W2Mo2CrC5 [Amm2] by LDA (remark: doubtful: it includes the strain energy of another functional's geometry) → formation energy -0.2 eV/atom
Al3Y2Si2 [C2/m] by HSE06 → formation energy -0.6 eV/atom
C2N2S4 [P2_1/c] by N12 (remark: doubtful: it includes the strain energy of another functional's geometry) → formation energy 0.4 eV/atom
PbAg2C2O6 [P-3] by LDA (remark: doubtful: it includes the strain energy of another functional's geometry) → formation energy -1.1 eV/atom
HfTaCoSi2 [I-4m2] by MS0 (remark: doubtful: it includes the strain energy of another functional's geometry) → formation energy -0.3 eV/atom
ScGeNO2 [Imma] by LDA (remark: doubtful: it includes the strain energy of another functional's geometry) → formation energy -2.0 eV/atom
NbSn2Se5S [Cm] by r²SCAN+D3(BJ) → formation energy -0.6 eV/atom
TaCsCl6 [C2/m] by mBEEF → formation energy -1.8 eV/atom; vs measured: TaCsCl6 (phase not stated): formation enthalpy = -1410 kJ/mol, or -1.8267 eV/atom (single crystal, 298 K)
CoIrMo4Si2 [P-4m2] by LDA → formation energy -0.1 eV/atom
SnGa2Ir2 [P-3m1] by PBEsol → formation energy -0.2 eV/atom
In5AgLa [P4/mmm] by r2SCAN → formation energy -0.4 eV/atom
Pt3C [P6_322] by LDA → formation energy 0.4 eV/atom
HfW2ZrC4 [C2/m] by LAK (remark: doubtful: it includes the strain energy of another functional's geometry) → formation energy -0.4 eV/atom
Au3Ni5Co2Fe2 [Cm] by PET-OMat-S (machine-learned potential) → formation energy 0.1 eV/atom
CdSnSSe [P63mc] by rev-vdW-DF2 → formation energy -0.3 eV/atom
Ti4GaC3 [P63/mmc] by PET-OMAD-S (machine-learned potential) → formation energy -0.9 eV/atom
Ni2PdRhGe2 [P4mm] by vdW-DF-cx (remark: doubtful: it includes the strain energy of another functional's geometry) → formation energy -0.4 eV/atom
Ga5Sb2AsSe3 [Pmm2] by LDA (remark: doubtful: it includes the strain energy of another functional's geometry) → formation energy -0.3 eV/atom
Ir6FeW [P4/mmm] by LDA (remark: doubtful: it includes the strain energy of another functional's geometry) → formation energy -0.2 eV/atom
Ge7Si [P-43m] by SCAN (remark: doubtful: it includes the strain energy of another functional's geometry) → formation energy 0.0 eV/atom
Cd2Sn6TeSe7 [I4/mmm] by PET-OMAD-S (machine-learned potential) → formation energy -0.4 eV/atom
AlCuNiIr [Pmmm] by r2SCAN → formation energy -0.4 eV/atom
Rb2Hg3Sn2S8 [P-1] by AM05 (remark: doubtful: it includes the strain energy of another functional's geometry) → formation energy -0.5 eV/atom
Sn2GeSe3 [C2/c] by PET-MAD-S 1.6 (machine-learned potential) → formation energy -0.3 eV/atom